- trigonal AlGa$_{3}$NAs$_{3}$ (P3m1): PBEsol formation energy per atom -0.17 eV per atom
- CsLaCdS3 (Cmcm): PBEsol formation energy per atom -1.49 eV per atom
- rhombohedral InCdSbSe (R3m): SevenNet-l3i5 (machine-learned potential) formation energy per atom -0.38 eV per atom
- tetragonal GeSi$_{4}$C$_{4}$Sn (I$\bar{4}$): PBEsol formation energy per atom 0.16 eV per atom